{"formula": "AsPt", "sg": "P6_3/mmc", "case": "(10-10) slab, 10.1 Å thick layer", "xc": "r2SCAN meta-GGA", "surface formation energy [J m-2]": 0.6}
{"formula": "MoNb2Ti", "sg": "F-43m", "case": "(110) slab, 9.1 Å thick layer", "xc": "mBEEF", "remark": "doubtful: it includes the strain energy of another functional's geometry", "surface formation energy [J m-2]": 2.1}
{"formula": "CdSn4Te5", "sg": "I4", "case": "(110) slab, 7.0 Å thick layer", "xc": "HSE06 hybrid DFT", "remark": "doubtful: it includes the strain energy of another functional's geometry", "surface formation energy [J m-2]": 0.2}
{"formula": "Ga2Al3As4Sb", "sg": "Imm2", "case": "(010) surface, 6.1 Å film", "xc": "DFT-LDA", "remark": "doubtful: it includes the strain energy of another functional's geometry", "surface formation energy [J m-2]": 0.9}
{"formula": "IrAg2CuAl4", "sg": "P3m1", "case": "(11-20) surface, 6.3 Å film", "xc": "DFT (PBEsol)", "remark": "doubtful: the cells may differ in a second way, such as a distortion that only some of them made, so their differences needn't come from the stated change", "surface formation energy [J m-2]": 1.4}
{"formula": "AlNbTiW", "sg": "P4mm", "case": "(110) slab, 9.2 Å thick layer", "xc": "DFT (PBEsol)", "surface formation energy [J m-2]": 2.4}
{"formula": "AuCrPd3", "sg": "C2/c", "case": "(001) slab, 9.0 Å thick layer", "xc": "HSE06 hybrid DFT", "remark": "not the ground state; doubtful: it includes the strain energy of another functional's geometry", "surface formation energy [J m-2]": 1.2}
{"formula": "Fe2MnNi", "sg": "I4/mmm", "case": "(100) slab, 6.9 Å thick layer", "xc": "r2SCAN meta-GGA", "remark": "doubtful: it includes the strain energy of another functional's geometry", "surface formation energy [J m-2]": 2.0}
{"formula": "Mo3Si2V3", "sg": "R32", "case": "(10-10) slab, 7.8 Å thick layer", "xc": "DFT (PBEsol)", "surface formation energy [J m-2]": 3.1}
{"formula": "Ni4CuSe8", "sg": "F-43m", "case": "(001) surface, 9.9 Å film", "xc": "vdW-DF3-opt2", "remark": "doubtful: it includes the strain energy of another functional's geometry", "surface formation energy [J m-2]": 0.5}
{"formula": "Tl2HgBr4", "sg": "C2/m", "case": "(110) surface, 8.4 Å film", "xc": "r2SCAN meta-GGA", "surface formation energy [J m-2]": 0.1}
{"formula": "IrLaZn", "sg": "P-6m2", "case": "(11-20) slab, 4.3 Å thick layer", "xc": "GAM", "surface formation energy [J m-2]": 0.7}
{"formula": "As2Hg", "sg": "P-3m1", "case": "(10-11) slab, 13.9 Å thick layer", "xc": "r2SCAN meta-GGA", "remark": "doubtful: it includes the strain energy of another functional's geometry", "surface formation energy [J m-2]": 0.3}
{"formula": "MoSiV", "sg": "P-62m", "case": "(10-10) slab, 5.7 Å thick layer", "xc": "DFT-LDA", "remark": "doubtful: it includes the strain energy of another functional's geometry", "surface formation energy [J m-2]": 3.0}
{"formula": "Ba2Sr7", "sg": "P-3m1", "case": "(10-11) slab, 10.5 Å thick layer", "xc": "r2SCAN+D3(BJ)+SOC", "remark": "doubtful: it includes the strain energy of another functional's geometry", "surface formation energy [J m-2]": 0.4}
{"formula": "O4ScY", "sg": "Cm", "case": "(010) slab, 8.9 Å thick layer", "xc": "HISS", "remark": "doubtful: it includes the strain energy of another functional's geometry", "surface formation energy [J m-2]": 1.4}